With r2SCAN meta-GGA, we obtain for the 90 O atoms in amorphous In-Zn mixed oxide with a molar In-to-Zn ratio of 1:1 (defect-free, quenched sample 6) (remark: not checked against measurements; a learned potential made the glass) a mean initial-state O 1s binding-energy shift (of the 3 bonded to 1 In and 2 Zn, relative to the mean of all) of -0.39 eV and a mean initial-state O 1s binding-energy shift (of the 16 bonded to 1 In and 3 Zn, relative to the mean of all) of 0.05 eV.
Calculations on the 20 O atoms (those within 4 Å of the defect) at an O vacancy with one H 4.4 Å away (charge -1; as H on metal; the missing O was bonded to 2 In and 2 Zn; the metals nearest to the vacant site are In at 1.8 Å, In at 2.0 Å, Zn at 2.2 Å, Zn at 3.2 Å and In at 3.5 Å) in amorphous In-Zn mixed oxide with a molar In-to-Zn ratio of 2:1 with r2SCAN meta-GGA (remark: not checked against measurements; a learned potential made the glass; the structure isn't a minimum in HSE06; it may ionize in a larger cell; metals trap two of the electrons, and in HSE06 such forms are almost never as stable as charge +1; without the cell's charged background, about 0.2 eV higher per unit of positive charge) yield a mean initial-state O 1s binding-energy shift (relative to the same atoms without the defect) of -0.05 eV.